First-principles data

| Formula | Case | Functional | Remark | Quadrupole coupling C_Q of ¹⁷O [MHz] |
|---|---|---|---|---|
| amorphous InGaZnO4 | O atom (bonded to 1 In, 2 Ga and 1 Zn; 3.80 Å from the defect) at interstitial H (charge +1; as a hydroxyl; nearest metals Zn at 2.2 Å, In at 2.5 Å, In at 2.6 Å, Ga at 2.6 Å and In at 2.7 Å) | HSE06 on r2SCAN geometries | such values missed their lab check; a learned potential made the glass | 3.84 |
| amorphous In-Zn-O with In:Zn = 1:5 | O atom (bonded to 4 Zn at 1.94 to 2.05 Å), quenched structure 2, no defects | HSE06 on r2SCAN geometries | such values missed their lab check; a learned potential made the glass; the sign means little, as η is near 1 | 2.08 |
| glassy Ga2O3 | O atom (bonded to 3 Ga at 1.83 to 1.98 Å) (the higher in coupling of 2 such), quenched structure 1, no defects | HSE06 on r2SCAN geometries | such values missed their lab check; a learned potential made the glass | 6.14 |
| amorphous mixed oxide of indium, gallium and zinc in the atomic proportions 1:3:6 | O atom (bonded to 1 In, 1 Ga and 1 Zn at 1.83 to 2.13 Å), quenched structure 1, no defects | r2SCAN with semicore states | such values missed their lab check; a learned potential made the glass | 5.90 |